| formula | symmetry | method | PBEsol (∂P/∂T)_V at 300 K [MPa/K] |
|---|---|---|---|
| ThLu2S4 | #10 | GGA-PBEsol | 1.90 |
| SnSrSiO5 | #15 | GGA-PBEsol | 1.63 |
| LaPO4 | P6222 | GGA-PBEsol | 1.15 |
| AcKPoTe | #187 | GGA-PBEsol | 1.30 |